a shorted capacitor of wurtzite Al0.67Sc0.33N (0001) between Ti-ended TiN(111) electrodes, 8 cation planes thick, ordered alloy with zigzag chains of the rarer cation, rock-salt TiN strained to fit the film, abrupt single-domain model, with Nb in place of the metal of the electrode's first plane at its top interface, polarized toward the top interface, at the interface that the polarization points away from
functional: r²SCAN+rVV10
remark: not checked against measurements; the electrode is strained by up to 5.6%
Sc(film)–Ti(electrode) contacts per unit interface area: 14.5 per nm²
shortest Sc(film)–Ti(electrode) distance: 2.69 Å
average Sc(film)–Ti(electrode) contact distance: 3.18 Å